First-principles data

Ta2WV3C6 [#12], neutral Ta_V (site 2 of 2), 24-site supercell, all Δμ = 0 relative to the elemental phases by GGA-PBEsol => defect formation enthalpy ΔHf -0.17 eV
Ca3Ga4Si2 [#12] by GGA-PBEsol => heat of formation -0.51 eV per atom
SrMn2F6 [#162], (10-11) surface, 14.0-Å-thick slab by optB88-vdW => computed band gap 2.09 eV
Ca2PdAl3 [R-3m], Ge substituting for Al, 1 in 12 by HSE => mean density of states in a window of roughly ±0.4 eV centred on EF 0.383 states/eV per atom
B2 NiAl [Pm-3m], Ir substituting for Ni, 1 in 16 by vdW-DF-cx => mean density of states in a window of roughly ±0.4 eV centred on EF 0.434 states/eV per atom
Ge3Si5 [I-42m], Al substituting for Ge (site 1 of 2), 1 in 24 by r²SCAN (remark: doubtful) => substitution energy 0.74 eV
Hf2Ta3Nb2C7 [#166], Si_C (next to 3 Nb and 3 Ta), 14.3% Si-doped by GGA-PBEsol => mean density of states in a window of roughly ±0.4 eV centred on EF 0.409 states/eV per atom
ordered Zn0.5Mg0.5S0.75Se0.25 [#25] by GGA-PBEsol => ρ 3.400 g/cc, mean nearest-neighbour distance 2.380 angstrom, a 3.942 angstrom, b-axis length 7.848 angstrom, c lattice constant 5.597 angstrom, mean Mg–neighbor distance (4 nearest neighbors) 2.461 angstrom
CdHg5S6 [#1], Ag_Cd, 1 out of 4 by r2SCAN+D3(BJ) => total spin magnetic moment of the cell 1 Bohr magnetons, maximum local spin moment 0.207 Bohr magnetons
Cd5ZnSe4Te2 [#156], Cl_Se (site 2 of 4), 1 out of 16 by MS-B86bl => computed gap between the highest occupied and lowest unoccupied levels 0.000 eV
MnBiSe2Br [Pnma], (001) surface, 12.7 Å film by GGA-PBEsol (remark: not the ground state) => electron work function 3.96 eV
KAuCdSe2 [#2], Sr_K, 1 out of 6 by GGA-PBEsol => substitution energy -0.39 eV
titanium [#166], (11-20) surface, 5.8-Å-thick slab by HSE => mean density of states in a window of roughly ±0.2 eV centred on EF 0.623 states/eV per atom
ordered Mg0.25Cd0.25Zn0.5Te [#160] by evGW@r2SCAN => computed widest DOS gap near the Fermi level EF 2.238 eV, computed gap between the highest occupied and lowest unoccupied levels 2.238 eV
PdPtGe [#119], Co_Pt, 25% Co-doped by PBEsol+DMFT => long-time d-shell moment in the paramagnet (maximum over sites) 0.170 Bohr magnetons, largest instantaneous d-shell magnetic moment 1.420 Bohr magnetons
antiperovskite Cr3NAs, (100) surface, 5.3-Å-thick slab by GGA-PBEsol (remark: doubtful: the cells may be in different spin or electronic states, so their differences needn't come from the stated change) => mean density of states in a window of roughly ±0.2 eV centred on EF 0.733 states/eV per atom, spin polarisation of the electronic states near the Fermi level 18.65 %, maximum local spin moment 1.841 Bohr magnetons
MgTaRu2 [#225], neutral Mg_Ru, 32-site supercell, all Δμ = 0 relative to the elemental phases by LAK (remark: doubtful: it includes the strain energy of another functional's geometry) => defect formation enthalpy ΔHf 1.22 eV
Ti4Pd5Zn [#123], Au_Pd (site 3 of 3), 1 out of 20 by r²SCAN => substitution energy 0.47 eV
tetragonal germanium phosphide, neutral P_Ge, simulation box of 32 atoms by LDA => mean density of states in a window of roughly ±0.4 eV centred on EF 0.246 states/eV per atom
V3W2Mo3 [#71], (010) surface, 4.4-Å-thick slab by GGA-PBEsol => computed band gap 0.00 eV
La12PdAuIn4 [#189] by r2SCAN+SOC (remark: doubtful: the cell and its end members may not have kept one structure) => formation energy referenced to the P-62m phases of La6PdIn2 and La6AuIn2 -5.441 meV atom⁻¹
VGa2Al8 [P-1], (001) surface, 6.9 Å film by GGA-PBEsol => mean density of states in a window of roughly ±0.2 eV centred on EF 0.554 states/eV per atom
scandium tantalate [#31], (100) surface, 3.9-Å-thick slab by GGA-PBEsol => E_vac − E_CBM 2.83 eV
ordered SbGaS0.5Te0.5Se2 [#8] by r2SCAN+D3(BJ) (remark: doubtful: the cell and its end members may not have kept one structure) => formation energy referenced to the Cm phases of Sb2Ga2SSe5 and Sb2Ga2STe5 7.672 meV atom⁻¹
europium thiosilicate [#11], neutral Si_S (site 1 of 3), simulation box of 28 atoms by r²SCAN => total spin magnetic moment of the cell 54 Bohr magnetons, maximum local spin moment 6.856 Bohr magnetons
ordered NbRhAs0.75P0.25 [#6] by BEEF-vdW => heat of formation -0.65 eV per atom
Fe3Pd4Co [I4/mmm] by SevenNet-l3i5 (machine-learned potential) => atomic volume 13.8 Å³/atom
Li3Al2GaO6 [Cm] by r²SCAN => ρ 3.250 g/cc, mean nearest-neighbour distance 1.777 angstrom, a 5.269 angstrom, b-axis length 9.124 angstrom, c lattice constant 5.407 angstrom, lattice parameter β (conventional cell) 109.0 deg
Al3PSb2 [#156], neutral V_Al (site 2 of 6), 36-site supercell, all Δμ = 0 relative to the elemental phases by HSE (remark: doubtful: it includes the strain energy of another functional's geometry) => defect formation enthalpy ΔHf 4.49 eV
In3Ga2ScN6 [#25] by GFN1-xTB (tight binding) => atomic volume 13.0 Å³/atom
ScBi3S6 [#11] by HSE => electron band mass 0.43 m0
TiV2Ir [Ama2] by GGA-PBEsol => lowest zone-centre optic mode frequency (negative when imaginary) 134.1 1/cm